DFT results

According to r²SCAN+rVV10, one Y atom on free-standing graphene with a single C vacancy whose 3 rim atoms are replaced by N (at the transition state for passing through) (remark: the highest hop lies on one face, not in the crossing) has a deformation energy of the sheet of 6.73 eV.

At the rev-vdW-DF2 level, single Ga atom on freestanding pristine monolayer NbS$_{2}$ in the 1H phase (at the saddle point for penetration through the sheet) shows a deformation energy of the sheet of 4.86 eV.

According to r²SCAN+rVV10, one lithium atom on an unsupported hexagonal BN monolayer with a 21.8° tilt boundary of five- and seven-membered rings, with N-N bonds (at the saddle point for penetration through the sheet) has a deformation energy of the sheet of 4.00 eV.

At the r²SCAN+rVV10 level, single W atom on suspended single-layer 1H-WS$_{2}$ with one V_S in the top face (at the saddle point for penetration through the sheet) shows a deformation energy of the sheet of 7.56 eV.